{"compound": "CaNi3C4O12", "space_group": "R32, No. 155", "method": "r2SCAN+U shifted to the HSE06 gap", "onset of direct absorption at 1 per μm [eV]": 5.37, "calculated onset above band gap [eV]": 0.31, "onset of direct absorption at 10 per μm [eV]": 5.94, "direct absorption at 589 nm [per μm]": 0.00, "efficiency of an ideal solar cell 0.5 μm thick by direct absorption [%]": 0.0}
{"compound": "BaAgZnAs2", "space_group": "I-4m2", "method": "DFT-r2SCAN", "formation energy [eV per atom]": -0.63}
{"compound": "TlAgFeCl5", "space_group": "C2/c", "method": "r2SCAN+U+rVV10 shifted to the HSE06 gap", "refractive index at 589 nm (at 8° from c)": 1.59, "refractive index at 589 nm (at 30° from a)": 2.34, "refractive index at 589 nm (nearly perpendicular to the ac plane)": 2.46}
{"compound": "InRh3Y2", "space_group": "P-3m1, No. 164", "method": "DFT-r2SCAN", "mean Bader basin volume (Y) [Å³]": 13.8, "mean Bader basin volume (Rh) [Å³]": 22.1, "mean Bader basin volume (In) [Å³]": 17.8}
{"compound": "C20H15BrN2OS", "space_group": "P-1, No. 2", "method": "r2SCAN+rVV10", "formation energy [eV per atom]": -0.02}
{"compound": "K3YPu2O9", "space_group": "P-3m1", "method": "DFT-r2SCAN", "volume [Å³ per atom]": 15.5}
{"compound": "Ir2Rh5Ni5", "space_group": "C2/m, No. 12", "method": "DFT-r2SCAN", "site moments (Ir) [μB]": 0.38}
{"compound": "Ti3ZrCa4Ge4O20", "space_group": "P-1, No. 2", "method": "DFT-HSE06", "calculated band gap with spin-orbit coupling [eV]": 4.64}
{"compound": "AuRhCa2", "space_group": "P4/mmm, No. 123", "method": "DFT-r2SCAN", "states at the Fermi level [per eV per atom]": 0.26}
{"compound": "Tl3Zn2F7", "space_group": "I4/mmm", "method": "DFT-HSE06", "calculated least direct gap [eV]": 4.83, "calculated band gap with spin-orbit coupling [eV]": 4.63, "calculated least direct gap with spin-orbit coupling [eV]": 4.64}
{"compound": "PbTlTeI", "space_group": "R3m, No. 160", "method": "r2SCAN+rVV10", "distance to the next valence band [eV]": 1.08}
{"compound": "NpAuLi2O6", "space_group": "C2/m, No. 12", "method": "DFT-r2SCAN", "distance to the next valence band [eV]": 0.04}
{"compound": "In2Pt2Sr", "space_group": "P2_1/m, No. 11", "method": "DFT-r2SCAN", "states at the Fermi level [per eV per atom]": 0.45}
{"compound": "CoCa2BaF8", "space_group": "P2/m, No. 10", "method": "DFT-HSE06", "calculated band gap [eV]": 5.59}
{"compound": "Ba2ErNpS6", "space_group": "P21/c", "method": "r2SCAN+rVV10", "net moment without 4f moments [μB per formula unit]": 0.00}
{"compound": "CrSe3O9", "space_group": "Cc, No. 9", "method": "DFT-r2SCAN", "electron mass (at 3° from the normal to the bc plane) [m_e]": 0.76, "electron mass (at 3° from c) [m_e]": 4.2, "electron mass (along b) [m_e]": 6.6}